Zr3TiO8 (P-43m), +2.4% biaxial strain in the (001) plane, other dimensions held
functional: r2SCAN meta-GGA
E$_{strain}$: 18.97 meV per atom
mean in-plane stress σ$_{∥}$ (positive = tensile): 11.36 GPa

Rb2SbSeCl5 (I4mm), +3.38% shear strain between [110] and [001]
functional: PET-OMAD-S+D3(BJ) (machine-learned potential)
E$_{strain}$: 1.265 meV per atom
τ$_{shear}$: 0.428 GPa

rhombohedral BaBiO$_{3}$ (R$\bar{3}$), -3% strain applied along the [0001] axis
functional: CHGNet 0.3.0 (machine-learned potential)
E$_{strain}$: 3.928 meV per atom
σ (uniaxial, tension positive): -2.498 GPa

Al$_{4}$CuNi (P3m1), -3% (10$\bar{1}$0) biaxial strain
functional: EAM (force field)
E$_{strain}$: 11.22 meV per atom
mean in-plane stress σ$_{∥}$ (positive = tensile): -4.029 GPa

Be$_{2}$Cd$_{3}$Se$_{4}$Te (R3m), +1% strain applied along the [0001] axis
functional: PET-OMat-S (machine-learned potential)
E$_{strain}$: 0.646 meV per atom
σ (uniaxial, tension positive): 0.825 GPa

Mo2CoPtAl8 (R3), -4.5% biaxial strain in the (10-10) plane, other dimensions held
functional: PET-OMat-S (machine-learned potential)
E$_{strain}$: 74.31 meV per atom
mean in-plane stress σ$_{∥}$ (positive = tensile): -19.60 GPa

GaS$_{3}$Sb$_{3}$Te$_{3}$ (Pm), -0.5% strain applied along the [010] axis
functional: r²SCAN+D3(BJ)
E$_{strain}$: 0.183 meV per atom
σ (uniaxial, tension positive): -0.419 GPa

L10 RhV, +2% strain applied along the [100] axis
functional: PET-OMat-S (machine-learned potential)
E$_{strain}$: 4.620 meV per atom
σ (uniaxial, tension positive): 5.382 GPa

SbSe$_{2}$ (C2/m), +3% (001) biaxial strain
functional: rev-vdW-DF2
E$_{strain}$: 6.671 meV per atom
mean in-plane stress σ$_{∥}$ (positive = tensile): 1.211 GPa

CoV (Pm$\bar{3}$m), -0.5% strain applied along the [110] axis
functional: MEAM (force field)
E$_{strain}$: 0.203 meV per atom
σ (uniaxial, tension positive): -1.148 GPa

Hf$_{3}$Y$_{4}$ (I4/mmm), +1% (001) biaxial strain
functional: HSE06 hybrid DFT
E$_{strain}$: 2.050 meV per atom
mean in-plane stress σ$_{∥}$ (positive = tensile): 0.881 GPa

Mg2AlBiO6 (R3), +1.6% biaxial strain in the (0001) plane
functional: DFT (PBEsol)
E$_{strain}$: 5.260 meV per atom
mean in-plane stress σ$_{∥}$ (positive = tensile): 5.227 GPa